First-principles data

At the PBE level, In2CuCoLi4 (R3m) (remark: doubtful: it includes the strain energy of another functional's geometry) shows an energy of formation of -0.08 eV per atom.

At the WC level, In2Ag (I4/mmm) (remark: doubtful: it includes the strain energy of another functional's geometry) shows an energy of formation of 0.01 eV per atom.

According to PET-OMat-S (machine-learned potential), AlNiCuAg (F-43m) has an energy of formation of -0.13 eV per atom.

According to PBE, Fe5NiO8 (R-3m) (remark: not the ground state) has an energy of formation of -1.03 eV per atom.

At the PBEsol level, Ti2LaKO6 (P4/mmm) shows an energy of formation of -3.17 eV per atom.

At the r²SCAN level, NbRuSr2O6 (P4/mmm) (remark: doubtful: it includes the strain energy of another functional's geometry) shows an energy of formation of -2.72 eV per atom.

According to LAK, Ta3HfO8 (Cmmm) (remark: doubtful: it includes the strain energy of another functional's geometry) has an energy of formation of -2.87 eV per atom.

At the PBEsol level, Cr2TaTiC2 (P4mm) shows an energy of formation of -0.55 eV per atom.

According to PBEsol, NiPtMnCo2Al5 (Pm) has an energy of formation of -0.62 eV per atom.

According to rev-vdW-DF2, Nb5C6 (P63/mcm) (remark: doubtful: it includes the strain energy of another functional's geometry) has an energy of formation of -0.14 eV per atom.

According to LDA, Nb2O5 (I4/mmm) (remark: doubtful: it includes the strain energy of another functional's geometry) has an energy of formation of -2.87 eV per atom. In the lab, Nb2O5 (high-temperature form, P2/m) shows a formation enthalpy of -454 kcal/mol (298 K).

According to PBE, PtCoCuAl (P4mm) has an energy of formation of -0.25 eV per atom.